First-principles data

Hartree-Fock gives CdMg2Zn2O5 (C2) a median energy of the optical transitions of 19.66 eV.
PBEsol gives a neutral Mn vacancy in Mn2Zr2CGe2 (I4/mmm) (35-atom cell) a density of states within about 0.4 eV of the Fermi level of 0.690 states/eV per atom, a spin polarisation near the Fermi level of -0.69 %, a net spin moment of the cell of 10.09 μB and a largest spin moment on one atom of 1.055 μB.